Computed values

compound  system  theory  remark  result
amorphous SiO<sub>2</sub> with 4.1 OH per 100 Å² of surface  reaction O-H* + MoO2Cl2 → O-MoO2Cl* + HCl at a full inhibitor layer of methanesulfonic acid (bound by MeSO3H + OH* → CH3SO3* + H2O; 3.4 per nm²), less one molecule per cell,, 1.45 nm² cell  r2SCAN+rVV10  not checked against measurements; one patch of a glass that a learned potential made; the slab has a lower form  transition-state energy (relative to the separated reactants) 0.23 eV; activation barrier (from the adsorbed state) 0.95 eV; reaction energy (from the separated reactants to the adsorbed products) 0.22 eV; reaction energy (from the separated reactants to the separated products) -0.06 eV
amorphous hydrogenated silicon carbide (a-SiC:H) containing 42 at.% hydrogen (Si<sub>40</sub>C<sub>44</sub>H<sub>60</sub> model)  reaction Si-C + H2 → Si-H + H-C of one molecule with one Si-C bond, at one 1.88 Å bond picked as typical, with the attacked Si bonded to 1 H and 3 C, and the leaving C to 2 H and 2 Si at angles of 108°, 111° and 112° to the bond  r2SCAN on r2SCAN+rVV10 geometries  barely checked against measurements; the glass is a bond-switching model; other bonds change too; probably about 0.2 eV too low, to judge by coupled cluster on molecules  transition-state energy (relative to the free gas and the empty glass) 2.87 eV; activation barrier (from the molecule's lowest state beside the bond) 2.57 eV
2×1-reconstructed Si(100) with both atoms of each dimer terminated by one H apiece  reaction Ru(tmm)(CO)3 → Ru(tmm)(CO)2* + CO (Ru(tmm)(CO)3 = tricarbonyl(trimethylenemethane)ruthenium) at a full inhibitor layer of butylphosphonic acid (bound by BuPO3H2 + H* → PC4H10O3* + H2; 5.1 per nm²), 1.18 nm² cell  HSE06-D3(BJ)//r2SCAN+rVV10  not checked against measurements; a surface atom is drawn up, over an unknown barrier; from a constrained structure, not a true saddle; its electronic state is in doubt; other bonds change too  transition-state energy (relative to the separated reactants) 5.58 eV; activation barrier (from the adsorbed state) 6.01 eV; shift of the transition-state energy by the inhibitor (inhibited less uninhibited surface, each at its best site) 4.39 eV
bare W(110) surface  reaction [C5H4N]* + MoO2Cl2 → Cl* + [C5H4N]MoO2Cl* at a full inhibitor layer of pyridine (bound by pyridine → C5H4N* + ½ H2; 4.7 per nm²), less one molecule per cell,, 1.48 nm² cell  optB88-vdW//r2SCAN+rVV10  not checked against measurements; from a constrained structure, not a true saddle  transition-state energy (relative to the separated reactants) -1.95 eV; activation barrier (from the adsorbed state) 0.10 eV
hydroxylated monoclinic ZrO<sub>2</sub>(-111) facet bearing 4.5 bridging OH groups per square nanometer  reaction O-[C3H9Si]* + Hf(NMe2)4 → O-Hf(NMe2)3* + [C3H9Si]NMe2 (Hf(NMe2)4 = tetrakis(dimethylamido)hafnium) at a full inhibitor layer of (dimethylamino)trimethylsilane (bound by SiMe3(NMe2) + H* → SiC3H9* + C2H7N; 3.0 per nm²), less one molecule per cell,, 1.33 nm² cell  rev-vdW-DF2//r2SCAN+rVV10  not checked against measurements; from a constrained structure, not a true saddle  transition-state energy (relative to the separated reactants) 1.36 eV; activation barrier (from the adsorbed state) 1.83 eV
bare Ru(0001) surface  reaction HfCp(NMe2)3 → Hf(C5H5)(NMe2)2* + NMe2* (HfCp(NMe2)3 = (cyclopentadienyl)tris(dimethylamido)hafnium) at a full inhibitor layer of butylphosphonic acid (bound by BuPO3H2 → PC4H10O3* + ½ H2; 5.7 per nm²), less one molecule per cell,, 1.57 nm² cell  r2SCAN+rVV10  not checked against measurements; a surface atom is drawn up, over an unknown barrier; from a constrained structure, not a true saddle; its electronic state is in doubt; the reference layer relaxed to a lower form  transition-state energy (relative to the separated reactants) 7.00 eV; activation barrier (from the adsorbed state) 7.63 eV; shift of the transition-state energy by the inhibitor (inhibited less uninhibited surface, each at its best site) 9.48 eV
amorphous Si<sub>3</sub>N<sub>4</sub> with 4.3 NH<sub>2</sub> and 4.3 NH per 100 Å² of surface  reaction [C4H8O]* + Ru(PhEt)(Et-chd) → [C4H8O]Ru(PhEt)* + Et-chd (Ru(PhEt)(Et-chd) = (1-ethyl-1,4-cyclohexadiene)(ethylbenzene)ruthenium) at a full inhibitor layer of butanal (bound by butanal → C4H8O*; 0.9 per nm²), 1.16 nm² cell  optB88-vdW//r2SCAN+rVV10  not checked against measurements; a spectator ligand has slipped on or left its metal; from a constrained structure, not a true saddle; its edge-sharing tetrahedra may be unusually reactive; one patch of a glass that a learned potential made; the constraint may raise the top; the slab has a lower form  transition-state energy (relative to the separated reactants) 2.30 eV; activation barrier (from the adsorbed state) 3.60 eV
bare Mo(110) surface  reaction Mo(NtBu)2(NMe2)2 → Mo(NtBu)2(NMe2)* + NMe2* (Mo(NtBu)2(NMe2)2 = bis(tert-butylimido)bis(dimethylamido)molybdenum) at a full inhibitor layer of acetic acid (bound by AcOH → C2H3O* + O* + ½ H2; 3.9 per nm²), 1.54 nm² cell  r2SCAN+rVV10  not checked against measurements; from a constrained structure, not a true saddle  transition-state energy (relative to the separated reactants) 1.03 eV; activation barrier (from the adsorbed state) 2.04 eV; shift of the transition-state energy by the inhibitor (inhibited less uninhibited surface, each at its best site) 5.68 eV
amorphous Al<sub>2</sub>O<sub>3</sub> with 7.2 OH per 100 Å² of surface  reaction O-H* + Hf(MeCp)2Me2 → O-Hf(MeCp)Me2* + MeCpH (Hf(MeCp)2Me2 = dimethylbis(methylcyclopentadienyl)hafnium), 2.22 nm² cell  HSE06-D3(BJ)//r2SCAN+rVV10  r2SCAN+rVV10 missed its lab check on barriers; one patch of a glass that a learned potential made; the slab has a lower form  transition-state energy (relative to the separated reactants) -0.26 eV
B- and P-doped silica glass with B:P:Si = 3:2:14 (simulated as Si<sub>28</sub>B<sub>6</sub>P<sub>4</sub>O<sub>75</sub>)  reaction P-O + H2 → P-H + H-O of one molecule with one P-O bond, at one 1.56 Å bond picked as typical, with the attacked P bonded to 4 O, and the leaving O to 1 P and 1 Si at an angle of 147° to the bond  PBE0-D3(BJ) on r2SCAN+rVV10 geometries  barely checked against measurements; the glass is a bond-switching model; probably about 0.2 eV too low, to judge by coupled cluster on molecules; the highest of 2 saddles; the H passes by way of another atom; a higher saddle may lie on the way  transition-state energy (relative to the free gas and the empty glass) 2.16 eV; activation barrier (from the molecule's lowest state beside the bond) 2.30 eV
clean Si(001)-2×1  reaction H2O(g) → OH* + H* (dissociative adsorption; OH goes to the Si atom and H to the Ge atom) at neighbouring atoms of two dimers in one row (bare Si and bare Ge), 2.36 nm² cell  HSE06-D3(BJ)//r2SCAN+rVV10  r2SCAN+rVV10 missed its lab check on barriers; the path was followed in a higher electronic state  transition-state energy (relative to the separated reactants) -0.25 eV; reverse barrier 1.69 eV
TiN(111), with a full layer of O in the places of the next N, and H on one O in three  reaction O-H* + MoO2Cl2 → O-MoO2Cl* + HCl at a full inhibitor layer of trimethoxy(propyl)silane (bound by Si(nPr)(OMe)3 + H* → SiC5H13O2* + CH4O; 1.8 per nm²), 1.62 nm² cell  r2SCAN+rVV10  not checked against measurements; from a constrained structure, not a true saddle; other bonds change too; the products lie above the transition state  transition-state energy (relative to the separated reactants) -0.59 eV; shift of the transition-state energy by the inhibitor (inhibited less uninhibited surface, each at its best site) -0.26 eV
low-k organosilicate glass (SiCOH) with a 1:1 CH3:Si ratio (Si<sub>22</sub>C<sub>22</sub>O<sub>33</sub>H<sub>66</sub> supercell)  reaction Si-O + HBr → Si-Br + H-O of one molecule with one Si-O bond, at one 1.64 Å bond picked for a low transition state, with the attacked Si bonded to O at 1.62, O at 1.64, O at 1.65 and C at 1.84 Å, and the leaving O to 2 Si at an angle of 127° to the bond  r2SCAN+rVV10  barely checked against measurements; the glass is a bond-switching model; probably about 0.2 eV too low, to judge by coupled cluster on molecules  transition-state energy (relative to the free gas and the empty glass) 0.77 eV; activation barrier (from the molecule's lowest state beside the bond) 1.26 eV
amorphous HfO<sub>2</sub> with 6.7 OH per 100 Å² of surface  reaction [C4H4N]* + HfCp(NMe2)3 → NMe2* + [C4H4N]Hf(C5H5)(NMe2)2 (HfCp(NMe2)3 = (cyclopentadienyl)tris(dimethylamido)hafnium) at a full inhibitor layer of pyrrole (bound by pyrrole + OH* → C4H4N* + H2O; 3.3 per nm²), less one molecule per cell,, 1.19 nm² cell  optB88-vdW//r2SCAN+rVV10  not checked against measurements; from a constrained structure, not a true saddle; one patch of a glass that a learned potential made  transition-state energy (relative to the separated reactants) -0.27 eV; activation barrier (from the adsorbed state) 1.37 eV
model native oxide of Mo: a-MoO<sub>3</sub>, 4.1 OH nm⁻²  reaction O-H* + MoCl5 → O-MoCl4* + HCl at a full inhibitor layer of 3-hexyne (bound by hexyne + H* → C6H11*; 2.7 per nm²), 1.46 nm² cell  HSE06-D3(BJ)//r2SCAN+rVV10  not checked against measurements; a higher saddle may lie on the way; from a constrained structure, not a true saddle; one patch of a glass that a learned potential made; the products lie above the transition state  transition-state energy (relative to the separated reactants) 0.06 eV; shift of the transition-state energy by the inhibitor (inhibited less uninhibited surface, each at its best site) 0.18 eV
amorphous SiO2 with one OH group to six Si (modelled as Si36O75H6)  reaction Si-OH + NH3 → Si-NH2 + H2O of one molecule with one Si-OH bond, at one 1.61 Å bond picked as typical, with the attacked Si bonded to 4 O, and the leaving O to 1 H and 1 Si at an angle of 125° to the bond  r2SCAN on r2SCAN+rVV10 geometries  barely checked against measurements; the glass is a bond-switching model; probably about 0.2 eV too low, to judge by coupled cluster on molecules  transition-state energy (relative to the free gas and the empty glass) 1.47 eV; activation barrier (from the molecule's lowest state beside the bond) 1.39 eV
sp²-bonded amorphous BN  reaction B-N + NH3 → B-NH2 + H-N of one molecule with one B-N bond, at one 1.48 Å bond picked for a low transition state, with the attacked B bonded to 3 N, and the leaving N to 3 B at angles of 102° and 143° to the bond  rev-vdW-DF2 on r2SCAN+rVV10 geometries  barely checked against measurements; the glass is a bond-switching model; probably about 0.2 eV too low, to judge by coupled cluster on molecules; the highest of 2 saddles  transition-state energy (relative to the free gas and the empty glass) -1.25 eV; activation barrier (from the molecule's lowest state beside the bond) 0.14 eV
bare Cu(111)  reaction RuO4 → RuO3* + O* at a full inhibitor layer of 3-hexyne (bound by hexyne → C6H9* + ½ H2; 2.7 per nm²), less one molecule per cell,, 1.48 nm² cell  optB88-vdW//r2SCAN+rVV10  not checked against measurements  transition-state energy (relative to the separated reactants) -2.54 eV; activation barrier (from the adsorbed state) 0.10 eV; shift of the transition-state energy by the inhibitor (inhibited less uninhibited surface, each at its best site) -0.64 eV; reaction energy (from the separated reactants to the adsorbed products) -2.69 eV